MnNiCu2Al2 [P4/mmm] by r²SCAN -> bulk modulus K 139 GPa
orthorhombic ScNiAs [Pnma, No. 62] by r²SCAN+rVV10 -> bulk modulus K 143 GPa
stannite-type Cu2HgSiTe4 by r²SCAN+rVV10 -> bulk modulus K 57 GPa
monoclinic AuAl [P21/m, No. 11] by GGA-PBEsol -> bulk modulus K 119 GPa
tetragonal MoFe3Al6Si2 [P4/mmm, No. 123], treated as non-magnetic by r²SCAN -> bulk modulus K 173 GPa
orthorhombic FeO2 [Pbcn, No. 60] by r²SCAN -> bulk modulus K 203 GPa
hexagonal Ta5AuC4 [P63/mmc, No. 194] by GGA-PBEsol -> bulk modulus K 286 GPa
monoclinic Sr2RhO5 [P21/c, No. 14] by r²SCAN -> bulk modulus K 95 GPa
HgZnSeI2 [Cm] by r²SCAN -> bulk modulus K 18 GPa
TiSiTe3 [P-1] by r²SCAN -> bulk modulus K 20 GPa
hexagonal Ti4SiN3 [P63/mmc, No. 194] by r²SCAN -> bulk modulus K 232 GPa
monoclinic NiFeNbO4F2 [Pm, No. 6] by r²SCAN+U -> bulk modulus K 164 GPa